DFT results

rev-vdW-DF2 run on CH3NHCH2CH2N(CH3)CH3 on the Ni/Si-terminated (111) surface of NiSi finished: adsorption-induced change in zero-point energy = 0.11 eV, total net Bader charge summed over the adsorbate atoms = -0.06 e, adsorption-induced work function change at a coverage of one adsorbate per 1.16 nm² = -1.92 eV, highest harmonic wavenumber of the adsorbate = 3152 cm-1
HSE06 run on wurtzite GaN with Mg on 25% of the cation sites and Hf on 25% of the cation sites, stress-free, one quasi-random Ga24Mg12Hf12N48 cell (remark: not checked against measurements) finished: ε11^S (static, ⊥ c) = 10.02, clamped static relative permittivity along the c axis = 13.68
CCSD(T)//ωB97X-D3(BJ) run on dissociative attachment process e + GaH2F → F⁻ + GaH2 in the gas phase (remark: not checked against measurements) finished: 0 K thermochemical threshold energy = 2.40 eV
r²SCAN+rVV10 run on methylated amorphous SiO2 (a model of SiOCH), with 2.8 Si-CH3 and 1.4 OH per nm², carrying the product of O-H* + Ru(PhEt)(Et-chd) → O-Ru(PhEt)(Et-chd·H)*, reaction Ru(PhEt)(Et-chd·H)* + H2 → RuH(PhEt)(Et-chd·H)* + H* (with that H on an atom that held the fragment), 1.45 nm² cell (remark: not checked against measurements; a lower path may exist; one patch of a glass that a learned potential made; the slab may have a lower form) finished: Ea from the adsorbed state = 1.16 eV, ETS relative to the separated reactants = 1.11 eV
transition-state theory on HSE06-D3(BJ)//r²SCAN+rVV10 run on a-Al2O3 surface, F surface density 7.2 nm⁻², ligand transfer F* + Hacac → acac* + HF, which hands acac to a top Al atom (originally bonded to 2 O and 2 F), 1.11 nm² cell (remark: r2SCAN+rVV10 missed its lab check on barriers; a higher saddle may lie on the way; one patch of a glass that a learned potential made; the barrier may be largely the molecule's release from another site; the surface is metastable, as it has a lower form) finished: log10 of the pseudo-first-order rate constant in s⁻¹ per free site, from the gas at 1 Torr and 350 °C = 2.2, log10(k/s⁻¹) from the adsorbed state at 150 °C = -2.0, log10(k/s⁻¹) from the adsorbed state at 250 °C = 0.7, log10(k/s⁻¹) from the adsorbed state at 350 °C = 2.6
HSE06 on r²SCAN geometries run on amorphous indium gallium zinc oxide with an atomic ratio of In:Ga:Zn = 1:3:6, O atom (bonded to 1 Ga and 2 Zn; 2.69 Å from the defect) at an O vacancy holding one H (charge +1; as H on metal; the missing O was bonded to 1 Ga and 2 Zn; nearest metals Ga at 1.8 Å, Zn at 1.9 Å, Zn at 2.3 Å, Zn at 2.6 Å and Ga at 3.3 Å) (remark: such values missed their lab check; a learned potential made the glass) finished: ¹⁷O QCC (C_Q) = 3.99 MHz
RPBE//rev-vdW-DF2 run on the reaction CH3C(CH2)OH* → CH3C(CH)OH* + H* on Ir(111) finished: Ea from the adsorbed reactant = 0.59 eV, apparent activation energy relative to the gas-phase reactant = 0.29 eV
r²SCAN run on InGaZnO4 in a low-density amorphous state at 4.75 g/cm³, O atom (bonded to 1 In and 2 Zn; 3.60 Å from the defect) at an O vacancy (charge 0; the missing O was bonded to 1 In, 1 Ga and 1 Zn; nearest metals In at 1.7 Å, Ga at 1.7 Å, Zn at 2.4 Å, Ga at 3.0 Å and Zn at 3.7 Å) (remark: such values missed their lab check; a learned potential made the glass) finished: ¹⁷O QCC (C_Q) = 5.46 MHz, EFG asymmetry parameter η = 0.49